{"formula": "Li₂Cu₂HfTe₄", "sg": "C2/m, monoclinic", "xc": "r2SCAN+rVV10", "N(EF) [per eV per atom]": 0.10}
{"formula": "C₉H₉ClN₂O₂", "sg": "P1̄, triclinic", "xc": "r2SCAN+rVV10", "C11 [GPa]": 18.9, "C12 [GPa]": 5.4, "C13 [GPa]": 10.1, "C22 [GPa]": 36.5, "C23 [GPa]": 8.9, "C33 [GPa]": 39.5}
{"formula": "CaMnO(BO3)", "sg": "Pnma", "xc": "r2SCAN+U", "bulk modulus B0 [GPa]": 124}
{"formula": "BaSrZnTe₃", "sg": "Pnma, orthorhombic", "xc": "r2SCAN+rVV10 shifted to the HSE06 gap", "calculated absorption onset relative to the band gap [eV]": 0.18, "absorption threshold for vertical transitions at α = 10 μm⁻¹ [eV]": 3.23, "α_dir(589 nm) [per μm]": 0.012, "η_max of an ideal 0.5 μm thick solar cell (direct transitions only) [%]": 15.8}
{"formula": "TiSb3(PO4)6", "sg": "R3", "xc": "r2SCAN+U", "ΔHf [eV per atom]": -2.27}
{"formula": "Co₅Zn", "sg": "C2/m, monoclinic", "xc": "r2SCAN", "shear modulus [GPa]": 75.4, "E [GPa]": 200, "Poisson's ratio σ": 0.32, "theoretical density [g cm⁻³]": 8.90, "bulk modulus (K) [GPa]": 189, "universal anisotropy": 4.2}
{"formula": "CsAgSrCl4", "sg": "P21/m", "xc": "r2SCAN+rVV10", "E_hull [meV atom⁻¹]": 60, "cohesive energy of the solid [eV per atom]": 3.66, "theoretical density [g cm⁻³]": 3.71}
{"formula": "Li₂FeGaO₄", "sg": "P2/m, monoclinic", "xc": "r2SCAN+U", "E_hull [meV atom⁻¹]": 39, "theoretical density [g cm⁻³]": 4.70}
{"formula": "Mn₃PSe₈", "sg": "R3̄m, rhombohedral", "xc": "r2SCAN+rVV10", "shear modulus [GPa]": 22.8, "E [GPa]": 56.9, "Poisson's ratio σ": 0.25, "theoretical density [g cm⁻³]": 5.34, "bulk modulus (K) [GPa]": 29.6, "universal anisotropy": 5.6}
{"formula": "Ti₂Te₃", "sg": "P2₁/m, monoclinic", "xc": "r2SCAN+rVV10", "bulk modulus (K) [GPa]": 48.4}
{"formula": "RbLiCl2", "sg": "Cmcm", "xc": "r2SCAN+rVV10", "per-atom electron population of the occupied Rb(4p) states": 6.0, "centre of gravity of the occupied Rb 4p states with respect to the top of the valence band [eV]": -8.32, "per-atom electron population of the occupied Cl(3p) states": 5.8, "centre of gravity of the occupied Cl 3p states with respect to the top of the valence band [eV]": -0.85}
{"formula": "NaZnF₄", "sg": "P2₁/c, monoclinic", "xc": "r2SCAN", "nearest-neighbour bond length d(Zn–F) [Å]": 1.84, "nearest-neighbour bond length d(Na–F) [Å]": 2.23}